Computed values

According to DFT-r2SCAN, KAgSiF6 in P312, no. 149 (remark: doubtful) has a cell length c of 5.007 Å. According to DFT-r2SCAN, a C atom occupying a N lattice site (C_N) (site 2 of 6) in Zr4TiNbN6 in P3m1, no. 156 (1 of 24 replaced) (remark: doubtful: the cells may differ in a second way, such as a distortion that only some of them made, so their differences needn't come from the stated change) has a cell length c of 15.62 Å. At the DFT-r2SCAN level, a Pb atom occupying a Sb lattice site (Pb_Sb) in Ti7Nb3Ga3Sb3 in P-62m, no. 189 (1 of 6 replaced) shows a cell length c of 5.287 Å, a mean dopant–neighbour distance over the 11 closest atoms of 2.923 Å and a volume change per atom of 0.292 %. At the r2SCAN+rVV10 level, an Au atom occupying a Sn lattice site (Au_Sn) in 1T-SnSe2 (1 of 9 replaced) (remark: doubtful: the cells may differ in a second way, such as a distortion that only some of them made, so their differences needn't come from the stated change) shows a cell length c of 5.923 Å and a volume change per atom of -2.793 %. At the DFT-HSE06 level, Ta2O5 in C2/m, no. 12 (remark: doubtful: two programs disagree under PBEsol) shows a cell length c of 5.886 Å. At the DFT-r2SCAN level, Pd2TlSe3 in P-3m1, no. 164 (remark: doubtful: two programs disagree under PBEsol) shows a cell length c of 5.972 Å. At the DFT-r2SCAN level, P substituting for O (site 1 of 2) in Pb3O4 in P42/mbc (1 in 16) shows a cell length c of 6.716 Å, a mean dopant–neighbour distance over the 3 closest atoms of 2.662 Å and a volume change per atom of 1.962 %. According to DFT-PBEsol, Cd substituting for Ag in Ag3AsO4 in R3c (1 in 12) has a cell length c of 10.59 Å, a mean dopant–neighbour distance over the 4 closest atoms of 2.225 Å and a volume change per atom of 0.007 %. At the DFT-PBEsol level, Cu3Ag3Sn2Sb2 in Pm, no. 6 (remark: doubtful) shows a cell length c of 8.405 Å. At the DFT-PBEsol level, KNa2YCl6 in R-3, no. 148 (remark: doubtful) shows a cell length c of 18.76 Å. According to DFT-r2SCAN, an Ag atom occupying a Ru lattice site (Ag_Ru) in Ru2Ni3PtAl6 in P4/mmm, no. 123 (1 of 8 replaced) (remark: doubtful: two programs disagree under PBEsol) has a cell length c of 17.13 Å. According to rev-vdW-DF2, Sn2TiTe5Se in Cm, no. 8 (remark: doubtful) has a cell length c of 5.819 Å.